- the aqueous cleavage of the Si-O bond of SiF3-OTi(OH)3 (a cluster model of a silicate of Ti) by OH⁻, 3 further explicit waters, etchant at 1 mol/L, associative path: ωB97M-V/SMD//B3LYP-D4 (remark: this method missed its lab check; the metal has fewer neighbors than in many solids, so may react far more easily than its film; the metal may hold too few waters; forms with a further bridge, which can be much lower, were left out) gas-phase electronic contribution to the activation free energy at 25 °C 141.2 kJ/mol, continuum solvation term of the activation Gibbs energy ΔG‡ at 25 °C -91.8 kJ/mol, vibrational zero-point term in the activation Gibbs energy at T = 25 °C -0.4 kJ/mol, thermal enthalpy contribution to ΔG‡ at 25 °C -0.7 kJ/mol, -TΔS term in the Gibbs free energy barrier at 25 °C 2.8 kJ/mol
- cleavage of the Si–O bond by aqueous HF2⁻ in the Si(OH)3-OSi(OSiH3)3 cluster model of SiO2, 3 further explicit waters, etchant at 1 mol/L, associative path: ωB97M-V/SMD//B3LYP-D4 (remark: this method missed its lab check) gas-phase electronic contribution to the activation free energy at 25 °C -138.5 kJ/mol, continuum solvation term of the activation Gibbs energy ΔG‡ at 25 °C 96.6 kJ/mol, vibrational zero-point term in the activation Gibbs energy at T = 25 °C 21.0 kJ/mol, thermal enthalpy contribution to ΔG‡ at 25 °C -8.4 kJ/mol, -TΔS term in the Gibbs free energy barrier at 25 °C 77.1 kJ/mol
- the aqueous oxidation of the Ge-Ge bond of GeH2(GeH3)-GeH3 (a cluster model of germanium) by H2O2, no further explicit waters, etchant at 1 mol/L, one-step oxidation: ωB97M-V/SMD//B3LYP-D4 (remark: this method missed its lab check; a closed shell was kept, though an open one is lower; B3LYP-D4 and ωB97M-V disagree, so the saddle may be misplaced; probably too high, as this functional overestimates saddles with a long O-O bond; ωB97M-V's barriers for Ge and SiGe are far above those from measured etch rates) gas-phase electronic contribution to the activation free energy at 25 °C 155.0 kJ/mol, continuum solvation term of the activation Gibbs energy ΔG‡ at 25 °C -1.3 kJ/mol, vibrational zero-point term in the activation Gibbs energy at T = 25 °C -2.7 kJ/mol, thermal enthalpy contribution to ΔG‡ at 25 °C 2.5 kJ/mol, -TΔS term in the Gibbs free energy barrier at 25 °C 35.1 kJ/mol
- the aqueous cleavage of the Si-O bond of SiH(CH3)2-OSiH3 (a cluster model of a silylated oxide or low-k film) by acid hydrolysis with H3O⁺, 3 further explicit waters, etchant at 1 mol/L, associative path: ωB97M-V/SMD//B3LYP-D4 (remark: this method missed its lab check; probably too high, as the hydronium must stay beside the bond) gas-phase electronic contribution to the activation free energy at 25 °C -24.2 kJ/mol, continuum solvation term of the activation Gibbs energy ΔG‡ at 25 °C 39.0 kJ/mol, vibrational zero-point term in the activation Gibbs energy at T = 25 °C 13.8 kJ/mol, thermal enthalpy contribution to ΔG‡ at 25 °C -1.5 kJ/mol, -TΔS term in the Gibbs free energy barrier at 25 °C 57.0 kJ/mol